DFT results

With r²SCAN+U, we obtain for thallium tin fluoride (Tl2SnF6) [Fm-3m, #225] a magnetic moment of 0.00 μB/atom.

With r²SCAN, we obtain for the Sr-Pd-Cu compound Sr2PdCu3 [P6/mmm, #191] a magnetic moment of 0.00 μB/atom.

Calculations on yttrium platinum tin silicide (YPt2SnSi) [P4/nmm, #129] with r²SCAN yield a magnetic moment of 0.00 μB/atom.

With PBE, we obtain for yttrium iridium phosphide (YIr2P2) [I4/mmm, #139] a magnetic moment of 0.00 μB/atom.

With r²SCAN, we obtain for SrBi2O4 [R-3m] a magnetic moment of 0.00 μB/atom.

With r²SCAN+U, we obtain for barium manganese chromium oxide (Ba2MnCrO6) [Fm-3m, #225] a magnetic moment of 0.10 μB/atom.

With r²SCAN+U, we obtain for bismuth aluminum chromium oxide (Bi2AlCrO6) [P21/c, #14] a magnetic moment of 0.00 μB/atom.

With r²SCAN, we obtain for lithium europium aluminum fluoride (LiEuAlF6) [P21/c, #14] (remark: the magnetic order is undecided) a magnetic moment of 0.78 μB/atom.

With r²SCAN, we obtain for Ca(O2)2 [P42/mnm, #136] a magnetic moment of 0.00 μB/atom.

Calculations on LiRhSiO4 [P4122, #91] with PBEsol yield a magnetic moment of 0.00 μB/atom.

Calculations on Li2MgSiO4 [Pc, #7] with PBEsol yield a magnetic moment of 0.00 μB/atom.

Calculations on Cs3SbSe3 [P213, #198] with HSEsol yield a magnetic moment of 0.00 μB/atom.

With PBE, we obtain for the Sc-Ta-Ga compound ScTaGa [P4/nmm, #129] a magnetic moment of 0.00 μB/atom.

With r²SCAN, we obtain for Fe2O(AsO4) [I41/amd, #141] a magnetic moment of 0.00 μB/atom.

Calculations on LaSnSe [P4/nmm] with r²SCAN+rVV10 yield a magnetic moment of 0.00 μB/atom.

With r²SCAN, we obtain for beryllium zinc phosphide (BeZn2P2) [P42/nmc, #137] a magnetic moment of 0.00 μB/atom.